Computed values

Calculations on the band of the umbrella of CH3 bonded to Si (3 modes per cell) at the reacting site after the step O-H* + SiMe3(NMe2) → O-SiMe3* + HNMe2 on low-cristobalite SiO2(101) (single-silanol coverage: 4.9 nm⁻²) (lateral cell size 1.6 nm²) with rev-vdW-DF2 (remark: not checked against measurements; the product may have lower forms) yield an IR intensity per cell with the field normal to the surface of 16 km/mol.

Calculations on Cu on Si's site at the C core of the basal 90° Shockley partial in SiC [P63mc] (4H polytype, Burgers vector 1/3⟨1-100⟩, line along ⟨11-20⟩, glide plane (0001), core structure: glide set, with the single-period reconstruction, one defect per 12.3 Å of line) with r2SCAN (remark: this method missed its lab check in Si) yield a dislocation binding energy for a Fermi level 0.51 eV above the valence band maximum, positive if attractive of 1.48 eV and a dislocation binding energy for a Fermi level 2.07 eV above the valence band maximum, positive if attractive of 0.99 eV.

Calculations on a single Sb adatom on Ta(100) with r2SCAN+rVV10 (remark: this method missed its lab check on barriers) yield a hopping diffusion barrier E_hop along the lowest-barrier direction of 2.051 eV.

With transition-state theory on RPBE//r2SCAN+rVV10, we obtain for the reaction AsH* → As* + H* (decomposition of an adsorbed fragment; the group's H moves to a surface Si atom that is two bonds from its site) bridging the two atoms of one dimer (Si and Si) on otherwise adsorbate-free Si0.5Ge0.5(001) 2×1 surface, epitaxially strained to Si (−2.0%) (2.36 nm² slab cell) (remark: r2SCAN+rVV10 missed its lab check on barriers; one random arrangement of the alloy) a base-10 logarithm of the barrier-crossing rate constant in s⁻¹ at 400 °C of 9.0, a base-10 logarithm of the barrier-crossing rate constant in s⁻¹ at 600 °C of 9.9, a base-10 logarithm of the barrier-crossing rate constant in s⁻¹ at 800 °C of 10.4 and a base-10 logarithm of the barrier-crossing rate constant in s⁻¹ at 1000 °C of 10.8.

With harmonic transition-state theory on rev-vdW-DF2, we obtain for the reaction CCC* → C2* + C* on Al/Ru-terminated RuAl(110) (remark: this method missed its lab check on barriers) a log10 k_fwd (s⁻¹) at 200 °C of 2.8, a log10 k_fwd (s⁻¹) at 300 °C of 4.6, a log10 k_fwd (s⁻¹) at 400 °C of 5.9 and a 300 °C reverse rate constant per site at unit coverages, log10(k/s⁻¹) of 1.5.

Calculations on orthorhombic iridium monosilicide [Pnma, #62] (MnP structure with b < a < c, sheared on the (100) plane in the [010] direction, remaining stresses relaxed to zero) with r2SCAN yield an ε⊥ (normal to the slip plane) at shear strain γ = 1.4% of 0.0 %, an ε⊥ (normal to the slip plane) at shear strain γ = 3.5% of 0.1 %, an ε⊥ (normal to the slip plane) at shear strain γ = 7% of 0.3 %, an ε⊥ (normal to the slip plane) at shear strain γ = 10.5% of 0.6 %, an ε⊥ (normal to the slip plane) at shear strain γ = 12.2% of 0.7 % and an ε⊥ (normal to the slip plane) at shear strain γ = 14% of 0.7 %.

Calculations on an In atom (bonded to 5 O; to 6 O without the defect; 3.75 Å from the defect) at interstitial H (charge -1; as a hydroxyl; nearest metals In at 2.7 Å, In at 2.7 Å, In at 2.9 Å, In at 3.3 Å and In at 3.3 Å) in amorphous indium zinc oxide with an atomic In:Zn ratio of 5:1 with HSE06 on r2SCAN geometries (remark: such values missed their lab check, which had only other elements; a learned potential made the glass; metals trap two of the electrons, and in HSE06 such forms are almost never as stable as charge +1; includes a lasting rearrangement of the glass; the sign means little, as η is near 1) yield a ¹¹⁵In quadrupolar coupling constant C_Q of -305 MHz.

Calculations on thermal ALD of CuAl2 on Al/Cu-terminated θ-CuAl2(101) from [Cu(iPr-amd)]2, then AlCl3, then H2 (doses: 10 Pa for 2 s then 100 Pa for 10 s then 100 Pa for 10 s, with 5 s purges, iPr-amd: N,N'-diisopropylacetamidinate) with a mean-field microkinetic model on rev-vdW-DF2 (worse than guessing on published processes) (remark: this model missed its lab check; growth from the precursor alone may be false; the precursor already loosens a ligand as it lands; the model has no sink for the precursor's carbon, so any that stays limits growth; saturation is unsure, as dense layers rebuild the surface; no growth of CuAl2; that may be false, as this functional puts deposition too far uphill) yield a net Al deposition per ALD cycle at 300 °C of 0.00 atoms/nm² and a net Cu deposition per ALD cycle at 300 °C of 0.052 atoms/nm².

With HSE06, we obtain for an indium–sulfur defect pair (In_Si–S_Si) in diamond cubic silicon [Fd-3m, #227] (most favourable atomic arrangement for each defect charge) a relaxation volume in charge state 0 of 9.8 Å3, a biaxial strain coefficient of the formation energy, (001) plane, tensile strain positive, charge state q = 0 of -76 meV/%, a rate of change of the formation energy with uniaxial-stress tensile strain along [110], q = 0, lowest value over orientations of -52 meV/% and a maximum ∂E_form/∂ε over orientations, uniaxial tension along [110] with lateral relaxation, charge state 0 of -18 meV/%.

With HSE06, we obtain for a fluorine–tin defect pair (F_O–Sn_Hf) in monoclinic hafnium oxide (charge 0, spin 1/2, on the O site with 3 Hf at a mean 2.08 Å, about C1 symmetry, nucleus: O with 3 Hf at 2.09 to 2.20 Å, 2.55 Å from the atom with the most spin) (remark: this charge is never the stable one) a smallest-magnitude principal value of the ¹⁷O hyperfine tensor of -45.7 MHz, a ¹⁷O HFC principal value Aii (second largest in magnitude) of -45.7 MHz, an oxygen-17 hyperfine interaction tensor eigenvalue farthest from zero of -73.9 MHz and a core correction A1c to the ¹⁷O Fermi-contact hyperfine coupling of 7.02 MHz.

Calculations on the etch step *GaF2 + HCl(g) → *GaF2-Cl + H (on 1 O) (HCl splitting its H-Cl bond) on fluorinated β-Ga2O3(010) with 2.9 terminal and 8.7 bridging F per nm² (at a site with one Ga that starts bonded to F at 1.75, F at 1.99, O at 1.87, O at 1.87 and O at 2.05 Å, 1.37 nm² cell) with rev-vdW-DF2//r2SCAN+rVV10 (remark: not checked against measurements; the surface is metastable, as it has a lower form) yield an adsorption energy ΔE_ads of the unreacted species (more negative = more strongly bound) of -0.62 eV and a ΔE_rxn from isolated reactants to product of -0.55 eV.

Calculations on nickel interfacial diffusion at the coincidence-lattice interface of Rh(111) against Si3N4(0001) in its β phase (surface cell ratio 25:3, misorientation 30°, ε1 = 2% and ε2 = 2% in Si3N4) with RPBE (remark: the same calculation in r2SCAN missed its lab check; an idealized interface) yield a migration energy of the Ni–vacancy pair on Rh sites along [-101] of 1.80 eV, a migration energy of the Ni–vacancy pair on Rh sites along [1-21] of 1.80 eV, an Em of the Ni interstitial/interstitialcy along [-101] of 1.84 eV and an Em of the Ni interstitial/interstitialcy along [1-21] of 1.84 eV.